{"formula": "CrRh₄", "sg": "I4/m", "case": "uniaxial strain ∥ [100]: +1%", "xc": "AM05+SOC", "net magnetic moment μ [Bohr magnetons per atom]": 0.31}
{"formula": "Co₂RhAl₃", "sg": "P4/mmm", "xc": "mBEEF", "net magnetic moment μ [Bohr magnetons per atom]": 0.09}